Within GGA-PBEsol, the CoFeMn (100) surface (I4mm) (4.2 Å thick) is found to have an average distance from each atom to its closest neighbor of 2.390 angstrom, a separation of the film's two opposite outermost atomic planes of 2.879 angstrom and a closest atom–atom distance of 2.341 angstrom.
the L10 iron platinum (110) surface (9.5 Å thick) was studied in GGA-PBEsol, where its average distance from each atom to its closest neighbor equals 2.615 angstrom, its separation of the film's two opposite outermost atomic planes equals 7.537 angstrom and its closest atom–atom distance equals 2.602 angstrom.